[r2SCAN] Mn3PdN antiperovskite: largest atomic moment = 3.32 μB, magnetisation = 0.00 T, size of the spin polarisation at Fermi level = 0.00 %, lead of parallel spins over the best other order = -104 meV per magnetic atom
[r2SCAN] ThZr2Co9 (#166): largest atomic moment = 1.55 μB, magnetisation = 0.72 T, size of the spin polarisation at Fermi level = 41 %, lead of parallel spins over the best other order = 30 meV per magnetic atom